| compound | system | functional | remark | result |
|---|---|---|---|---|
| a-In–Ga–Zn–O with cation ratio In:Ga:Zn = 1:4:1 | Ga atom (bonded to 4 O; 3.75 Å from the defect) at an O vacancy (charge +2; the missing O was bonded to 2 Ga and 1 Zn; nearest metals Ga at 2.2 Å, Zn at 2.5 Å, Ga at 2.9 Å, Ga at 3.0 Å and Ga at 3.2 Å) | DFT-r2SCAN | such values missed their lab check; a learned potential made the glass; includes a lasting rearrangement of the glass | C_Q (e²qQ/h) of ⁷¹Ga 18.8 MHz; electric field gradient asymmetry parameter 0.19 |
| amorphous indium gallium oxide with an atomic In:Ga ratio of 1:5 | Ga atom (bonded to 4 O; 3.07 Å from the defect) at an O vacancy holding one H (charge +1; as H on metal; the missing O was bonded to 3 Ga; nearest metals Ga at 1.9 Å, Ga at 2.1 Å, Ga at 2.4 Å, Ga at 3.4 Å and Ga at 3.6 Å) | DFT-r2SCAN | such values missed their lab check; a learned potential made the glass; includes a lasting rearrangement of the glass; the sign means little, as η is near 1 | C_Q (e²qQ/h) of ⁷¹Ga 11.4 MHz; electric field gradient asymmetry parameter 0.91 |
| a-In–Ga–Zn–O with cation ratio In:Ga:Zn = 2:3:1 | Ga atom (neighbours O at 1.80, 1.87, 1.87 and 1.88 Å; nearest metal Ga at 3.15 Å; 2.41 Å from the defect) at interstitial H (charge +1; as a hydroxyl; nearest metals Zn at 2.3 Å, Zn at 2.4 Å, Ga at 2.4 Å, Ga at 2.5 Å and In at 3.0 Å) | LAK on r²SCAN geometries | such values missed their lab check; a learned potential made the glass; the sign means little, as η is near 1 | C_Q (e²qQ/h) of ⁷¹Ga -20.0 MHz; electric field gradient asymmetry parameter 0.97 |
| amorphous In-Ga oxide (In:Ga = 1:2) | Ga atom (bonded to 4 O at 1.79 to 1.89 Å), defect-free, quenched sample 8 | DFT-r2SCAN | such values missed their lab check; a learned potential made the glass | C_Q (e²qQ/h) of ⁷¹Ga -14.2 MHz; electric field gradient asymmetry parameter 0.19 |
| a-In–Ga–Zn–O with cation ratio In:Ga:Zn = 3:2:1 | Ga atom (bonded to 4 O at 1.84 to 1.89 Å), quenched sample no. 6, free of defects | HSE06 on r²SCAN geometries | such values missed their lab check; a learned potential made the glass | C_Q (e²qQ/h) of ⁷¹Ga -8.6 MHz |
| a-Ga2O3 | Ga atom (with a share of the trapped electrons; neighbours O at 2.11, 2.17 and 2.18 Å; nearest metal Ga at 3.08 Å; 3.15 Å from the defect) at interstitial H (charge -1; as a hydroxyl; nearest metals Ga at 2.5 Å, Ga at 2.6 Å, Ga at 2.9 Å, Ga at 3.2 Å and Ga at 3.2 Å) | HSE06 on r²SCAN geometries | such values missed their lab check; a learned potential made the glass; it may ionize in a larger cell; metals trap two of the electrons | C_Q (e²qQ/h) of ⁷¹Ga 9.9 MHz; electric field gradient asymmetry parameter 0.81 |
| amorphous Ga-Zn oxide (Ga:Zn = 5:1) | Ga atom (with a share of the trapped electrons; neighbours O at 1.89, 1.91 and 1.96 Å; nearest metal Ga at 2.50 Å; 1.57 Å from the defect) at an O vacancy (charge 0; the missing O was bonded to 3 Ga; nearest metals Ga at 1.6 Å, Ga at 1.6 Å, Ga at 2.9 Å, Zn at 3.7 Å and Ga at 3.7 Å) | HSE06 on r²SCAN geometries | such values missed their lab check; a learned potential made the glass | C_Q (e²qQ/h) of ⁷¹Ga -30.3 MHz; electric field gradient asymmetry parameter 0.34 |
| amorphous gallium zinc oxide with an atomic Ga:Zn ratio of 1:1 | Ga atom (bonded to 4 O; 3.82 Å from the defect) at interstitial H (charge +1; as a hydroxyl; nearest metals Zn at 2.3 Å, Ga at 2.6 Å, Ga at 2.6 Å, Zn at 2.6 Å and Zn at 2.7 Å) | DFT-r2SCAN | such values missed their lab check; a learned potential made the glass | C_Q (e²qQ/h) of ⁷¹Ga -22.2 MHz; electric field gradient asymmetry parameter 0.27 |
| amorphous In-Ga-Zn oxide (In:Ga:Zn = 1:2:1) | Ga atom (bonded to 5 O; 3.50 Å from the defect) at an O vacancy with one H 3.9 Å away (charge -1; as H on metal; the missing O was bonded to 2 Ga and 1 Zn; the metals nearest to the vacant site are Ga at 1.3 Å, Ga at 2.1 Å, In at 2.1 Å, Ga at 3.3 Å and Ga at 3.4 Å) | DFT-r2SCAN | such values missed their lab check; a learned potential made the glass; metals trap two of the electrons, and in HSE06 such forms are almost never as stable as charge +1 | C_Q (e²qQ/h) of ⁷¹Ga 12.4 MHz; electric field gradient asymmetry parameter 0.65 |
| amorphous Ga-Zn oxide (Ga:Zn = 2:1) | Ga atom (bonded to 4 O at 1.83 to 1.88 Å), defect-free, quenched sample 6 | HSE06 on r²SCAN geometries | such values missed their lab check; a learned potential made the glass | C_Q (e²qQ/h) of ⁷¹Ga -22.0 MHz |